{"compound": "(110)-oriented ScSeS surface", "space_group": "P-1", "system": "11.5 Å film", "method": "r2SCAN+SOC", "electron affinity (EA) [eV]": 4.57}
{"compound": "CaBe2Ge2-type ThCo₂P₂", "system": "Sb-for-P substitution (Sb_P) (4-fold site), 1 in 12", "method": "SevenNet-0 (machine-learned potential)", "substitution energy E_sub [eV]": 1.92}
{"compound": "(100)-oriented CoCu₄Al₅ surface", "space_group": "C2/m", "system": "15.0 Å film", "method": "WC", "DOS within ~0.2 eV of E_F [states/eV per atom]": 0.410}
{"compound": "YB₆ (yttrium hexaboride)", "space_group": "Pm-3m", "system": "Te-for-B substitution (Te_B), 1 in 24", "method": "optB88-vdW", "DOS within ~0.4 eV of E_F [states/eV per atom]": 0.159}
{"compound": "α-lanthanum metaborate", "system": "As-for-O substitution (As_O) (site 1 of 3), 1 in 36", "method": "r2SCAN+D4", "net magnetic moment of the simulation cell (spin only) [μ_B]": 1, "maximum atom-resolved spin moment [μ_B]": 0.278}
{"compound": "MoVS4", "system": "neutral V-on-Mo antisite in a sheet, 36-atom cell", "method": "HSE06", "DOS within ~0.4 eV of E_F [states/eV per atom]": 0.326}
{"compound": "CrCo₄", "space_group": "I4/m", "method": "PBEsol+DMFT", "max. long-lived d moment (PM state) [μ_B]": 0.401, "maximum equal-time d-shell moment [μ_B]": 2.093, "mass enhancement factor": 1.688}
{"compound": "Rb₂NiBr₅", "space_group": "I4mm", "method": "PBEsol", "net magnetization [μB per atom]": 0.12}
{"compound": "Al₄CO₄ (aluminum tetraoxycarbide)", "space_group": "Cmc2₁", "system": "Pb-for-Al substitution (Pb_Al) (site 3 of 3), 12.5% Pb", "method": "PBEsol", "net magnetic moment of the simulation cell (spin only) [μ_B]": 1, "maximum atom-resolved spin moment [μ_B]": 0.329}
{"compound": "(100)-oriented Zr₄TiIn₃ surface", "space_group": "I4/mmm", "system": "10.8 Å film", "method": "HSE03", "remark": "doubtful: it includes the strain energy of another functional's geometry", "E_surf [J/m^2]": 1.48}
{"compound": "PdPt3Te5Se3", "space_group": "R3", "method": "MACE-MPA-0 (machine-learned potential)", "bulk modulus [GPa]": 74}
{"compound": "CaCo2SiP", "space_group": "I4mm", "system": "(100) surface, 7.6 Å film", "method": "HSE06", "calculated band gap [eV]": 0.00}
{"compound": "B2 CoFe", "space_group": "Pm-3m", "system": "Re substituting for Co, 1 in 16", "method": "r²SCAN", "lattice parameter along the a axis [Å]": 2.849, "average bond length at the dopant site (8 nearest neighbors) [Å]": 2.514, "per-atom volume change ΔV/V_0 [%]": 1.249}
{"compound": "Hf2ZrIn3", "space_group": "Cmmm", "system": "(010) surface, 13.1 Å film", "method": "HSE06", "DOS within ~0.2 eV of E_F [states/eV per atom]": 0.525}
{"compound": "CdZn4O5", "space_group": "I-4", "system": "(100) surface, 11.0 Å film", "method": "PBEsol", "calculated band gap [eV]": 0.71}
{"compound": "(100)-oriented CoPt₂Cu surface", "space_group": "I4/mmm", "system": "7.6 Å film", "method": "r²SCAN", "net magnetization [μB per atom]": 0.68}